Within HSE06+D3(BJ), a neutral Ta-on-Hf antisite defect (Ta_{Hf}) (site 2 of 2) in trigonal Hf3 Se8 Ta1 [No. 164] (36-atom supercell, referenced to the pure elements) (remark: doubtful: it includes the strain energy of another functional's geometry) is found to have a defect formation enthalpy ΔH_f of 2.5 eV.
the (110) tetragonal ordered Sr0.5Ca2.5Zn2 surface [No. 123] (thickness t = 10.4 Å) was studied in r2SCAN, where its E_vac − E_F equals 2.9 eV.
The (001) surface of Mg2Pd2Ga3 [C2/m] (18.6 Å film) was studied in PBEsol, where its mean density of states in a window of roughly ±0.2 eV centred on E_F equals 0.342 states/eV per atom.
Within HSE06, Cs incorporated on the Rb sublattice (Cs_{Rb}) in tetragonal RbCaF3 (rubidium calcium fluoride) [No. 127] (1/6 substitution) is found to have a theoretical largest energy gap near the Fermi level of 8.802 eV and a theoretical occupied-unoccupied gap of 8.802 eV. As measured, undoped RbCaF3 (Pm-3m) has a band gap of 10.9 eV.
A neutral Ag vacancy (site 1 of 3) in YAg9Bi2 [C2/m] (36-atom cell) was studied in r2SCAN, where its mean density of states in a window of roughly ±0.4 eV centred on E_F equals 0.406 states/eV per atom.
Within HSE12s, the (100) monoclinic Al8 Mo2 Nb1 surface [No. 12] (thickness t = 9.1 Å) is found to have a theoretical VBM–CBM gap of 0.0 eV.
Within r2SCAN+SOC, Si incorporated on the Sn sublattice (Si_{Sn}) in monoclinic As1 Be2 P3 Sn2 [No. 5] (1/12 substitution) is found to have a theoretical largest energy gap near the Fermi level of 1.078 eV and a theoretical occupied-unoccupied gap of 1.078 eV.
Within r2SCAN, tetragonal Ba2 Ge3 In1 Zn4 [No. 115] is found to have a mean density of states in a window of roughly ±0.4 eV centred on E_F of 0.260 states/eV per atom.